Calculated properties

| Compound | Method | Remark | Electron injection barrier [eV] | Hole injection barrier [eV] |
|---|---|---|---|---|
| AlGaAs2 (112) (P-4m2) [zincblende (110)] covered by TaB2 (0001) (P6/mmm) | r²SCAN+rVV10 with HSE06 band edges | this method failed a lab check: a barrier's change between two metals on one substrate | 0.471 | 1.28 |